DFT results

fluorite-type PtGa2 [Fm-3m] by linear response in r2SCAN => λep 0.69
RbGaGe2O6 [Fdd2] by DFT (r2SCAN) => D_calc 3.77 g/cm^3, formation energy ΔEcp relative to the most competing phases 92 meV atom⁻¹, cohesion energy 4.72 eV atom⁻¹
Li2IrGa [F-43m] by DFT (r2SCAN) => ΔHf -0.45 eV atom⁻¹
TaSeS [P6_3/mmc] by r2SCAN, for the best-conducting or the mean polarisation (remark: above a zero of ε1 at 1.91 eV that is too damped to count) => ħω_p of the lowest plasmon (most conductive polarisation or polarisation average) 21.72 eV
RbN4Cl [P-4m2] by r2SCAN+rVV10 => ΔHf -0.73 eV atom⁻¹
Tl2Ag2SiS4 [Ibam] by DD-r2SCANH with spin-orbit coupling => calculated energy gap 2.47 eV
ScSn4Nb3O13 [P1] by DFT (r2SCAN) => ΔHf -2.43 eV atom⁻¹
Cs3Rh6Bi2As4 [I4mm] by DFT (r2SCAN) => mean atomic volume 25.8 A^3/atom
CaOs2P2 [I4/mmm] by DFT (r2SCAN) => mean atomic volume 16.2 A^3/atom
Zn2P2S6 [C2/m] by r2SCAN+rVV10 => static relative permittivity 13.4
Th2CN [R-3m] by PBEsol with the coupling to phonons => electronic heat capacity coefficient γel 4.77 mJ/(mol K²)
PbTa2O6 [P-31m] by DFT (r2SCAN) => electron band mass 0.98 m₀
CdIn3Sb4 [P-43m] by DFT (r2SCAN) => net spin moment 0.00 μB/atom
YSiTe3 [R-3] by r2SCAN+rVV10 => mean atomic volume 33.1 A^3/atom
RbOH [Cmc2_1] by the Bethe-Salpeter equation (on r2SCAN's bands) => lowest singlet exciton binding energy from the Bethe–Salpeter equation 0.886 eV, E(first bright exciton) − E(S1) 173 meV, energy spacing from the lowest singlet exciton (S1) to the first nondark one 173 meV, total oscillator strength f_tot of the first bright exciton 1.31 per nm³, oscillator strength f of the lowest-energy bright exciton, maximized over light polarization 3.9 per nm³, energy of the lowest singlet exciton relative to the lowest triplet 175.8 meV
SrCuScSe3 [Cmcm] by DFT (r2SCAN) => electron DOS mass 0.86 m₀, effective electron mass mn* in the direction of lowest mass 0.43 m₀, electron effective mass in the heaviest direction 1.43 m₀, vertical energy gap from the conduction band edge to the next band up 0.37 eV, DOS effective mass md* for holes 0.76 m₀, effective hole mass mh* along the direction of smallest mass 0.31 m₀
NaPd2 [Fd-3m] by DFT-PBEsol => 300 K nanowire resistivity for a square cross section 8 nm on a side 25.8 micro-ohm cm
Er4Hf3O12 [P-1] by hybrid DFT (HSE06) (remark: 4f levels left out) => calculated energy gap 6.25 eV
Li2B2Se5 [Cmcm], temperature: 300 by Boltzmann equation in PET-MAD, on a structure that the potential relaxed and DFT didn't => MLIP-BTE ⟨κ_lat⟩ at 300 K 1.32 W/mK, lattice thermal conductivity (LTC) along the highest-LTC direction, MLFF-based BTE, 300 K 1.62 W/mK, lattice thermal conductivity along the least conductive direction at 300 K (BTE, machine-learned potential) 0.98 W/mK, lattice thermal conductivity anisotropy ratio κ_max/κ_min at 300 K (BTE, machine-learned potential) 1.67, isotropic average of κl at 300 K in the absence of isotopic disorder (MLFF-based Boltzmann transport calculation) 1.36 W/mK, mode-averaged relative phonon linewidth ⟨Γ/ω⟩ (MLFF + BTE, 300 K) 3.6 %
Ga4P4Se3S13 [P1] by r2SCAN+rVV10 => electron band mass 1.26 m₀
RaZrO3 [Pm-3m] by DFT (r2SCAN) => D_calc 7.93 g/cm^3, formation energy ΔEcp relative to the most competing phases -53 meV atom⁻¹, cohesion energy 6.65 eV atom⁻¹
Hg2BOF3 [P2_1/m] by r2SCAN+rVV10 => calculated energy gap 3.32 eV
Li3SnSb3Te7 [R3] by DFT (r2SCAN) => D_calc 5.61 g/cm^3, formation energy ΔEcp relative to the most competing phases 18 meV atom⁻¹, cohesion energy 2.73 eV atom⁻¹
YSc2Se3Cl3 [Pmmn] by r2SCAN+rVV10 => D_calc 3.71 g/cm^3, formation energy ΔEcp relative to the most competing phases 36 meV atom⁻¹, cohesion energy 5.02 eV atom⁻¹